Q: What does r2SCAN ΔSCF give for an In atom (with a share of the trapped electrons; neighbours O at 2.12, 2.27 and 2.35 Å; nearest metal Zn at 3.06 Å; 4.08 Å from the defect) at interstitial H (charge -1; as a hydroxyl; nearest metals Ga at 2.4 Å, Zn at 2.8 Å, In at 2.9 Å, Ga at 3.0 Å and Ga at 3.2 Å) in a-InGaZnO4 at a low density of 5.24 g/cm³ (remark: not checked against measurements; a learned potential made the glass; it may ionize in a larger cell; metals trap two of the electrons, and in HSE06 such forms are almost never as stable as charge +1; includes a lasting rearrangement of the glass; without the cell's charged background, about 0.2 eV higher per unit of positive charge)?
A: The In 3d binding energy relative to the average for indium in the defect-free film is -0.93 eV.